DFT results

- InGaZnO4 (amorphous), O atom (neighbours Ga at 1.77 Å (which has 4 O), Ga at 1.85 Å (4 O), Zn at 2.01 Å (4 O); 3.07 Å from the defect) at an O vacancy holding one H (charge +1; as H on metal; the missing O was bonded to 2 Ga and 1 Zn; nearest metals Ga at 1.8 Å, Zn at 1.8 Å, Ga at 2.9 Å, Zn at 3.8 Å and Ga at 3.9 Å): r2SCAN meta-GGA (remark: not checked against measurements; a learned potential made the glass; without the cell's charged background, about 0.2 eV higher per unit of positive charge; with the core hole its sign may differ) O 1s BE shift (initial state only) vs. mean O BE of the defect-free film 0.43 eV, initial-state O 1s core-level binding energy shift relative to the same atom in the defect-free structure 0.39 eV
- gaseous AlF2Br, name: bromodifluoroaluminium: ωB97M-V without VV10//ωB97X-D3(BJ) (remark: not checked against measurements) average static electronic dipole polarizability 6.25 Å3
- non-crystalline Ga-Zn oxide of metal composition Ga:Zn = 1:2, O atom (bonded to 1 Ga and 3 Zn; 3.40 Å from the defect) at interstitial H (charge -1; as a hydroxyl; nearest metals Zn at 2.3 Å, Zn at 2.4 Å, Ga at 2.6 Å, Ga at 2.6 Å and Ga at 2.9 Å): HSE06 on r²SCAN geometries (remark: such values missed their lab check; a learned potential made the glass; metals trap two of the electrons, and in HSE06 such forms are almost never as stable as charge +1) oxygen-17 quadrupolar coupling C_Q 2.10 MHz
- trigonal SrGa2H2 (strontium gallium hydride) in P-3m1, #164, r2SCAN structure: PBEsol + Boltzmann transport with a constant mean free path (remark: not checked against measurements) transverse orbital magnetoresistance ratio averaged over three axes for field times mean free path of 100 T nm 2.2 %, transverse orbital magnetoresistance ratio averaged over three axes for field times mean free path of 1000 T nm 120 %, longitudinal orbital magnetoresistance Δρ/ρ at Bℓ = 100 T nm, averaged over three axes 0.62 %, longitudinal orbital magnetoresistance Δρ/ρ at Bℓ = 1000 T nm, averaged over three axes 20 %
- GaAs in F-43m, in biaxial tension in (100), equal strains in the plane, free along its normal: r2SCAN meta-GGA elastic strain energy per atom under a biaxial strain of 12% 190.4 meV atom⁻¹, elastic strain energy per atom under a biaxial strain of 14% 246.9 meV atom⁻¹, elastic strain energy per atom under a biaxial strain of 16% 306.6 meV atom⁻¹, elastic strain energy per atom under a biaxial strain of 18% 368.0 meV atom⁻¹, elastic strain energy per atom under a biaxial strain of 20% 430.2 meV atom⁻¹, elastic strain energy per atom under a biaxial strain of 21.1% 463.3 meV atom⁻¹
- rutile-type TiO2 with 1 Hf substituted for Ti per 8 formula units, (110) film clamped to the lattice of IrO2, space group Imm2: r²SCAN+rVV10 (remark: not checked against measurements; functionals give different space groups; for one orientation of the dopants) strain energy relative to the unstrained cell 120.3 meV per formula unit, average in-plane normal stress (positive in tension) 3.8 GPa, in-plane misfit strain from the basal lattice constant (tensile positive) -3.18 %, in-plane misfit strain from the c lattice constant (tensile positive) 5.83 %
- hydroxylated α-Al2O3(0001) (15.3 bridging OH/nm²), C atom (in C6H17HfN2O; bonded to 3 H and N; one of 2 alike) of the adsorbed product of the step O-Hf(NEtMe)3* + H2O → O-Hf(NEtMe)2(OH)* + HNEtMe (earlier: Hf(NEtMe)4 binds at O-H and loses NEtMe as HNEtMe), coverage 0.73 per nm²: r²SCAN+rVV10 (remark: the product may have lower forms) smallest bond length d(C–H) 1.09 Å, largest bond length d(C–H) 1.10 Å, internuclear distance of the carbon-nitrogen bond 1.45 Å, height above the topmost non-hydrogen atom of the adsorbate-free surface 2.8 Å
- reaction Mo((CH3)3CN)2(N(CH3)2)N* + H* → Mo((CH3)3CN)2N* + HN(CH3)2* on Mo/N-terminated β-Mo2N(001): rev-vdW-DF2 (remark: this method missed its lab check; the program warned about an electronic state) activation barrier with respect to the separately adsorbed reactants 1.52 eV
- amorphous Si3N4 with 4.3 F and 4.3 NH per nm², reaction F* + Hf(NMe2)4 → NMe2* + HfF(NMe2)3 (Hf(NMe2)4 = tetrakis(dimethylamido)hafnium), 1.16 nm² cell: optB88-vdW//r²SCAN+rVV10 (remark: not checked against measurements; its edge-sharing tetrahedra may be unusually reactive; one patch of a glass that a learned potential made; the gaseous product is hardly bound there; the slab has a lower form) ΔEr for forming the adsorbed products from the non-interacting reactants -0.62 eV
- gaseous IrOF3, name: trifluorooxoiridium: CCSD(T)//ωB97X-D3(BJ) (remark: not checked against measurements; spin-contaminated) ionisation energy (vertical) 11.80 eV
- bare Cu(111), N atom (in N2; bonded to N, and to Cu of the surface) of reacted N2O (split into N2 (on Cu) and O (on Cu)), coverage 1.14 per nm²: PBEsol ΔSCF on r²SCAN+rVV10 geometries (remark: not checked against measurements; other products may be lower) core-level N 1s binding-energy shift (relative to N bonded to N and O in gaseous N2O, after adding the adsorbate-free surface's work function) -6.87 eV
- elementary step CCH2CH2C* + * → CCH2CHC* + H* on Ru(0001): RPBE//rev-vdW-DF2 Ea from the adsorbed reactant 0.67 eV
- Si(110) with a single hydrogen atom chemisorbed on each first-layer silicon atom, etch step (*Si)(*SiH)2SiH + HF(g) → (*SiH)2SiHF + *SiH (HF breaking the Si-Si back bond), 1.25 nm² cell: HSE06-D3(BJ)//r²SCAN+rVV10 with a ωB97M-V cluster correction (remark: r2SCAN+rVV10 missed its lab check on barriers) energy barrier from the adsorbed reactants to the transition state 2.00 eV, transition state energy ETS referenced to the free reactants 1.90 eV, backward activation energy Ea,b 2.54 eV
- Si–N bond cleavage in Si(NH2)3-NHBH2 (a cluster model of SiBN) by H3PO4 in aqueous solution, 3 further explicit waters, etchant at 1 mol/L, associative path: r²SCAN-D4/SMD//B3LYP-D4 (remark: this method missed its lab check; the change with temperature is unreliable; probably overstates the barrier, as another protonated group would leave first; ωB97M-V's Si-N barriers are far below those from measured etch rates) log10 of the reaction rate per bond in 1/s from the Eyring equation at 80 °C with 1 M etchant -1.2, log10 of the reaction rate per bond in 1/s from the Eyring equation at 160 °C with 1 M etchant 1.5
- the gas-phase dissociation HfEtCl3⁻ → HfEtCl2 + Cl⁻: ωB97M-V//ωB97X-D3(BJ) (remark: not checked against measurements) ΔE_diss(0 K) 2.64 eV
- bare (10-10) face of GaN, surface Ga atom (bonded to 3 N, and to O of the adsorbate; 0.1 Å above the adsorbate-free surface's top heavy atom) beside reacted MeOH (split into CH3O (on Ga) and H (on N)), coverage 1.01 per nm²: PBEsol ΔSCF on r²SCAN+rVV10 geometries (remark: its lab check passed, but had no case like this; its calibration, in a metal, may not carry over; other products may be lower) Ga 2p3/2 core-electron binding energy (CEBE) from the adsorbate-free substrate's vacuum level on a scale anchored to one measured line 1121.60 eV
- one aluminum atom on an unsupported 1T-HfSe2 monolayer with two selenium vacancies, one on each side, at the closest possible distance: rev-vdW-DF2 on r²SCAN+rVV10 geometries (remark: not checked against measurements; the empty opening is metastable) trans-sheet penetration energy barrier measured from the as-landed position 0.52 eV
- hydrolysis of the Ge–O bond of GeF3-OSiH3 (a cluster model of SiGe oxide) in aqueous solution, 3 further explicit waters, in pure water, associative path: ωB97M-V/C-PCM//B3LYP-D4 (remark: this method missed its lab check; the change with temperature is unreliable) lg(k/s⁻¹) per bond from Eyring theory in pure H2O at 80 °C 6.2, lg(k/s⁻¹) per bond from Eyring theory in pure H2O at 160 °C 6.7
- (2×1) structure of the clean Si0.75Ge0.25(001) surface, reaction SiH2Cl2(g) → SiHCl2* + H* (dissociative adsorption) at the two atoms of one dimer (bare Si and bare Si), 2.41 nm² cell: transition-state theory on HSE06-D3(BJ)//r²SCAN+rVV10 (remark: r2SCAN+rVV10 missed its lab check on barriers; one random arrangement of the alloy) log10 r (r in s⁻¹ per free site), from the gas phase at 1 Torr and 400 °C 3.5, log10 r (r in s⁻¹ per free site), from the gas phase at 1 Torr and 600 °C 3.0, log10 r (r in s⁻¹ per free site), from the gas phase at 1 Torr and 800 °C 2.8, log10 r (r in s⁻¹ per free site), from the gas phase at 1 Torr and 1000 °C 2.6, log k (base 10, s⁻¹) referenced to the adsorbed state, T = 400 °C 9.9, log k (base 10, s⁻¹) referenced to the adsorbed state, T = 600 °C 10.2
- slab model of the orthorhombic Pca21 HfO2 (011) surface (free-standing, 4 cation layers), polar axis c, with 1 × (OH⁻ added on the positive face and H⁺ added on the negative face) per 37 Å² cell: r²SCAN+rVV10 (remark: not checked against measurements) surface energy γ (mean of both faces, relative to the crystal and free H2O at 0 K) 1.36 J/m^2, E − E_ref (ref.: bulk monoclinic P21/c with isolated H2O at 0 K) 832.8 meV per cation, parent bulk phase energy with the monoclinic (P21/c) bulk set to zero 44.8 meV per cation, ΔE_rxn per pair of charges added to the faces (clean-slab reference, H2O consumed, exothermic if negative) -3.549 eV
- H_i in an a-HfO2 stack with Ti3AlC(001) electrodes on both sides, 4.0 Å inside the electrode from interface 1, 7.2×10¹³ per cm²: DFT (PBEsol) (remark: one site in one model) QTAIM atomic charge of H -0.83 e
- Si2N2O-on-silicon system with (001) substrate orientation, Si atom (bonded to 1 O at 1.66 Å, 1 N at 1.80 Å and 2 Si at 2.37 to 2.45 Å; 0.8 Å into the Si from the interface) in a stack: HSE06 hybrid DFT (remark: one small model of the interface) ground-state IAO charge of Si 0.96 e
- amorphous In-Zn oxide (In:Zn = 1:1), H atom (of a hydroxyl; nearest O at 0.972 and 2.95 Å; its O has Zn at 2.17 Å (which has 5 O), In at 2.28 Å (6 O), In at 2.30 Å (6 O)) at interstitial H (charge -1; as a hydroxyl; nearest metals In at 2.3 Å, In at 2.7 Å, Zn at 2.8 Å, In at 2.8 Å and Zn at 3.0 Å): HSE06 on r²SCAN geometries (remark: such values missed their lab check, which had only other elements; a learned potential made the glass; it may ionize in a larger cell; metals trap two of the electrons, and in HSE06 such forms are almost never as stable as charge +1; includes a lasting rearrangement of the glass) quadrupolar coupling C_Q(²H) 0.294 MHz, quadrupolar asymmetry parameter ηQ 0.03
- the aqueous cleavage of the Si-O bond of Si(NH2)3-OSiH3 (a cluster model of silicon oxynitride) by HF with H3O⁺, 3 further explicit waters, etchant at 1 mol/L, its parts already together, associative path: ωB97M-V/SMD//B3LYP-D4 (remark: this method missed its lab check; probably overstates the barrier, as another protonated group would leave first) Δ‡G at 25 °C (greatest increase from the reactants or any preceding local minimum, counting those off the path) 98.0 kJ mol⁻¹, log10 of the pseudo-first-order Eyring rate constant per bond in s⁻¹ at 25 °C and 1 mol/L preassociated etchant -4.4